Task: estimate the r²SCAN+rVV10 result for the reaction PCl3(g) → PCl2* + Cl* (dissociative adsorption; the two halves go to opposite ends of two neighbouring dimers) at whichever two nearby dimer atoms give the lowest path (bare Si and bare Si) on adsorbate-free Si(001)-(2×1) (2.36 nm² cell) (remark: this method missed its lab check on barriers).
Answer: activation energy with respect to the adsorbed reactant 0.40 eV, transition state energy with respect to the isolated reactants -0.59 eV and activation energy for the back reaction 2.35 eV

Task: estimate the HSE06 result for Li_{Ga} in β-gallium(III) oxide (on the Ga site with 4 O neighbours at a mean 1.84 Å, net spin 2 μB at charge 0 and 1 μB at charge -1) (remark: such energies were too low in their lab check).
Answer: vertical emission energy for recombination of a conduction band electron with the defect in charge state 0 1.66 eV and E_abs for electron photoemission to the conduction band from q = -1 (vertical) 3.90 eV

Task: estimate the r2SCAN result for V_O in a-In-Ga-Zn-O (In:Ga:Zn = 1:3:6) (154-atom sample no. 3) (remark: a learned potential made the glass; not checked against measurements).
Answer: arithmetic mean of the locally relaxed energies at all O sites, relative to the lowest-energy form found, at charge +2 1.43 eV and spread (standard deviation) of the site energies over all O sites in charge state +2, each locally relaxed 0.69 eV

Task: estimate the r2SCAN result for N at the Σ7 (321)[-111] symmetric tilt grain boundary in bcc Mo (most stable site, one solute atom per 0.93 nm²).
Answer: shortest N-Mo distance from the solute 2.04 angstrom, Bader partial charge of the N impurity atom -1.56 e and Voronoi cell volume of the N solute 9.3 Å³

Q: What does r²SCAN+rVV10 give for wz-Al0.75Sc0.25N with a cation-site Ga concentration of 50% (stress-free, one quasi-random Ga24Sc12Al12N48 cell, single domain) (remark: not checked against measurements)?
A: The e33 is 1.69 C/m², the e31 is -0.59 C/m², the e15 is -0.28 C/m² and the piezoelectric modulus e31,f of a laterally clamped film is -1.36 C/m².

Q: What does r²SCAN+rVV10 give for a free-standing (101) film of 5 cation layers cut from tetragonal (P42/nmc) Hf0.5Zr0.5O2 (indexed on a 3.6 × 3.6 × 5.2 Å cell, Hf and Zr in alternate planes, with 2 H2O taken up on each face per 45 Å² cell) (remark: this method missed its lab check; it may have no barrier to the lower form; only metastable)?
A: The γ_surf (mean of both faces, relative to the crystal and free H2O at 0 K) is 0.45 J m⁻² and the reaction energy per H2O taken up by the bare film (negative if exothermic) is -1.489 eV.

Q: What does TASK on r²SCAN geometries give for Lu-doped InGaZnO4 (R3m, 25% of Ga sites substituted, 3.1×10²¹ cm⁻³) (crystal with Ga and Zn in separate layers, periodic array of neutral dopants, at the undoped r2SCAN lattice, no spin-orbit coupling) (remark: not checked against measurements)?
A: The rms electron–impurity matrix element times supercell volume at momentum transfer 1.12 Å⁻¹, 2.69 eV from the band edge is 66 eV Å³.

Q: What does RPBE give for copper-vacancy-assisted migration of copper-site platinum in copper [Fm-3m] (path: the lowest for long-range travel) (remark: the same calculation in PBEsol missed its lab check)?
A: The pressure derivative of the migration barrier, dE_m/dP is 1.1 Å³, the strain derivative of the migration barrier for biaxial strain in the (111) plane (tensile positive), minimum over orientations is -24 meV/%, the biaxial strain sensitivity of the activation energy for migration, (111) plane, tension positive, signed maximum over orientations is 2 meV/%, the smallest signed change in migration barrier per unit tensile strain over all orientations, uniaxial stress along [100] is -65 meV/% and the maximum strain derivative of the migration barrier over orientations, uniaxial stress along [100] (tensile strain positive) is 30 meV/%.

Q: What does r²SCAN+rVV10//rev-vdW-DF2 give for the CH3C(O)NCH2* + O* → CH3C(O)NCH* + OH* step on the (0001) surface of Ru (remark: not checked against measurements)?
A: The reaction energy for separately adsorbed reactants and products is 0.71 eV.

Task: estimate the r2SCAN result for monoclinic (P21/c) ZrO2 with Ti on 6.25% of the cation sites (clamped to the polar phase's (111) plane at +1% biaxial strain, in its own lowest orientation, one quasi-random Zr30Ti2O64 cell) (remark: not checked against measurements).
Answer: mean static dielectric constant at fixed strain 23.3, static permittivity normal to the film at fixed strain, with its long axis at about 55° to the film's normal, its twofold axis at about 55° to the film's normal and the normal within its obtuse angle 24.9, ⟨ε∞⟩ 5.15, lowest principal static dielectric constant at constant strain 19.1, middle eigenvalue of the static dielectric tensor at fixed strain 24.8 and largest principal low-frequency dielectric constant, clamped (fixed strain) 25.9

Q: What does r²SCAN+rVV10 give for the etch step (*N)2SiF2 + H2(g) → (*N)SiHF2 + *NH (H2 breaking the Si-N back bond; once the site has reacted with 1 HF; the site also has a dative bond to *NH2) on β-phase Si3N4(0001) with mixed surface termination, 6.0 NH2 plus 6.0 NH per nm² (1.50 nm² cell)?
A: The q_Bader(N, reacting atom) at the TS is -2.18 e and the q_Bader(Si, reacting atom) at the TS is 3.26 e.

Q: What does ωB97X-D3(BJ) give for gaseous SbH2(iPr)⁺ (doublet, cation of: dihydrido(isopropyl)antimony)?
A: The center-to-ligand Sb-H separation is 1.682 angstrom, the center-to-ligand Sb-C separation is 2.160 angstrom, the smallest C–Sb–H valence angle is 108 °, the largest angle subtended at Sb by C and H is 110 ° and the hydrogen–antimony–hydrogen angle is 103 °.

Q: What does PBEsol give for polar orthorhombic Hf0.5Zr0.5O2 (space group 29) with cation-site Sc at 12.5% and compensating O vacancies on 3.12% of the O sublattice ((001) film at +2% biaxial strain, one quasi-random Hf14Zr14Sc4O62 cell) (remark: not checked against measurements)?
A: The mean static dielectric constant at fixed strain is 28.6, the out-of-plane static relative permittivity of the film, strain-clamped is 33.3, the ⟨ε∞⟩ is 5.21, the ε11^S (static, a = long axis) is 22.4, the static dielectric constant along b at fixed strain is 30.0 and the static k value along the polar c axis at fixed strain is 33.3.

Q: What does ωB97M-V//ωB97X-D3(BJ) give for gaseous IrF2(OH) (name: difluoro(hydroxo)iridium)?
A: The ground-state 2S + 1 value is 3.

Q: What does HSE06 give for interstitial H near the a-HfO2/a-InGaZn4O7 interface (6.4 Å into the amorphous InGaZn4O7 from interface 2, bonded to 1 O at charge +1, bonded to 1 Ga at charge -1) (remark: one site in one model)?
A: The net spin moment, q = +1 is 0.00 μB, the shortest bond distance from the H atom, to a neighbouring O, charge state +1 is 0.967 angstrom and the intrinsic atomic orbital (IAO) partial charge of H in charge state +1 is 0.36 e.

Q: What does HSE06 ΔSCF on r²SCAN geometries give for an O atom (neighbours Ga at 2.02 Å (which has 5 O), In at 2.06 Å (5 O), In at 2.12 Å (5 O), Zn at 2.40 Å (5 O); 2.55 Å from the defect) at an O vacancy holding two H (charge 0; as two H on metals; the missing O was bonded to 1 In, 1 Ga and 1 Zn; nearest metals Ga at 1.8 Å, Zn at 2.2 Å, In at 2.3 Å, Zn at 2.8 Å and Ga at 3.6 Å) in amorphous InGaZnO4 (remark: not checked against measurements; a learned potential made the glass; includes a lasting rearrangement of the glass)?
A: The O 1s binding energy relative to the average for oxygen in the defect-free film is -0.55 eV.

Task: estimate the HSE06 result for F on O's site in ZrO2 [P42/nmc] (remark: this method missed its lab check).
Answer: most positive stable charge state 1 e and lowest stable charge state -1 e

Q: What does transition-state theory on HSE06-D3(BJ)//r²SCAN+rVV10 give for the reaction RuO4 → RuO4 (which only trades O with the surface, and is left with no bond to it) on amorphous WO3 with 4.1 OH/nm² (model of the native oxide on W) (1.46 nm² cell, gas at 10 Pa) (remark: r2SCAN+rVV10 missed its lab check on sticking probabilities; a product has no bond to the surface, and might desorb; one patch of a glass that a learned potential made; the product can fall back, so it assumes a further step that takes 1 s; the saddle covers only part of the step; the saddle may be that of another motion)?
A: The log10(r_net / s⁻¹) per site at 150 °C, competing reactions neglected is -9.1, the log10(r_net / s⁻¹) per site at 250 °C, competing reactions neglected is -7.4, the log10(r_net / s⁻¹) per site at 350 °C, competing reactions neglected is -7.4 and the log10(r_net / s⁻¹) per site at 450 °C, competing reactions neglected is -7.9.

Q: What does PBEsol give for the band of the C-O stretch of CO bonded to Mo (the higher in wavenumber of 2 such; one mode per cell) at the reacting site after the step Mo(CO)6 → Mo(CO)5* + CO on α-cristobalite SiO2(101) surface with 4.9 single silanol groups per nm² (1.6 nm² cell) (remark: not checked against measurements; the product may have lower forms)?
A: The IR intensity per cell from the dynamic dipole normal to the surface is 70 km/mol.

Q: What does transition-state theory with Eckart tunneling on r²SCAN-D4//ωB97X-D3(BJ) give for the gas-phase insertion RhH(CO)4 + SiH2 → Rh(SiH3)(CO)4 (remark: the same calculation in ωB97M-V missed its lab check on rates; a lower saddle may exist; overstated, as the saddle lies below the reactants; may be far slower at low pressure)?
A: The log₁₀[k∞(100 °C)/(cm³ molec⁻¹ s⁻¹)] is -9.4, the log₁₀[k∞(200 °C)/(cm³ molec⁻¹ s⁻¹)] is -9.3, the log₁₀[k∞(300 °C)/(cm³ molec⁻¹ s⁻¹)] is -9.3 and the log₁₀[k∞(400 °C)/(cm³ molec⁻¹ s⁻¹)] is -9.4.

Task: estimate the harmonic transition-state theory on optB88-vdW//rev-vdW-DF2 result for AlH(CH3)Cl(ads) → Al(CH3)Cl(ads) + H(ads) on IrAl(110) with mixed Al/Ir termination (remark: the same calculation in rev-vdW-DF2 missed its lab check on barriers; no saddle was found on the path).
Answer: common logarithm of the rate constant of the back reaction in s⁻¹ per site, at 300 °C and unit coverages 11.4 and log10 of the probability of reaction per surface impingement from the gas at 300 °C 0.0

Q: What does LAK ΔSCF on r²SCAN geometries give for an O atom (of a hydroxyl; neighbours Zn at 1.96 Å (which has 4 O), In at 2.20 Å (4 O), In at 2.23 Å (6 O); H at 0.992 Å; 0.99 Å from the defect) at interstitial H (charge -1; as a hydroxyl; nearest metals Zn at 2.5 Å, Ga at 2.6 Å, In at 2.8 Å, In at 2.9 Å and In at 3.0 Å) in a-In–Ga–Zn–O with cation ratio In:Ga:Zn = 2:3:1 (remark: a learned potential made the glass; metals trap two of the electrons, and in HSE06 such forms are almost never as stable as charge +1; includes a lasting rearrangement of the glass; without the cell's charged background, about 0.2 eV higher per unit of positive charge)?
A: The O 1s binding energy relative to the average for oxygen in the defect-free film is 0.39 eV.

Q: What does ωB97M-V/SMD//B3LYP-D4 with no outer waters give for [Ir(NH3)3(H2O)3]3+ in water (octahedral, singlet)?
A: The highest occupied MO energy is -10.337 eV, the E(LUMO) (may correspond to a diffuse state) is 0.386 eV, the continuum solvation free energy ΔG_solv is -1894.0 kJ mol⁻¹ and the μ about the COM is 3.28 D.

Q: What does DD-RSH-CAM give for Zn_{i} in B-tantala [C2/c] (remark: a lower state may be missing; a further charge may be stable; this method missed its lab check)?
A: The most positive stable charge state is 2 e and the lowest stable charge state is 0.00 e.